First-principles data

- Al1 Co1 La1 (1 0 0) surface (Pbcm, no. 57), 16.7-Å-thick slab: HSE06 (remark: doubtful: it includes the strain energy of another functional's geometry) surface formation energy 0.66 J m-2
- Mo4S7Te (Cm), neutral Mo vacancy (site 4 of 4), 24-atom cell, from the pure elements: r²SCAN+D3(BJ) formation enthalpy 5.05 eV
- Zn3 Zr2 (0 0 1) surface (Cmcm, no. 63), 8.4-Å-thick slab: PBEsol surface formation energy 1.76 J m-2
- Ca1 Ni2 O6 Ru1 (R3, no. 146), neutral He at an interstitial site (Heᵢ), 40-atom cell, μ_i = μ_i(pure element): TM (remark: doubtful: it includes the strain energy of another functional's geometry) formation enthalpy 1.64 eV